1. Ga2MgN4Sn [I-42m]: HSE06 calculated electronic band gap 2.40 eV
2. Sr-gehlenite (Al2O7SiSr2) [Cmm2]: r²SCAN ΔH_f -3.31 eV atom⁻¹; vs lab value: Al2O7SiSr2 (P-421m): formation enthalpy -941.83 kcal/mol, or -3.4035 eV/atom (298 K)
3. Ag2BGaS4 [I-4]: r²SCAN modulus of rigidity 21 GPa, Young's modulus E 58 GPa
4. Ag2BeSe4Sn [I-4]: HSE06 calculated min. direct gap 1.41 eV, calculated SOC-corrected band gap 1.35 eV